- bixbyite In2O3 (space group Ia-3), Ga_In–Zr_In, charge +1, on the In site with 6 O at 2.18 Å and the In site with 6 O at 2.13 to 2.23 Å, atom: Ga with 6 O at 2.02 to 2.11 Å, part of the defect: r2SCAN ΔSCF (remark: such values missed their lab check, which had only other elements) Ga 2p core-level binding energy shift relative to substitutional Ga on the In site in charge state 0 0.33 eV, initial-state term of ΔE_B(Ga 2p) (reference: Ga on the In site, defect charge 0) 0.32 eV, final-state component of the Ga 2p CLS (vs. Ga_In with q = 0) 0.01 eV
- non-crystalline In–Ga–Zn oxide with [In]:[Ga]:[Zn] = 1:2:1, Ga atom (neighbours O at 1.81, 1.83, 1.83 and 1.89 Å; nearest metal Ga at 3.04 Å), undefected host, quenched structure no. 6: LAK ΔSCF on r2SCAN geometries (remark: not checked against measurements; a learned potential made the glass) E_B(Ga 2p) − ⟨E_B(Ga 2p, defect-free film)⟩ 0.19 eV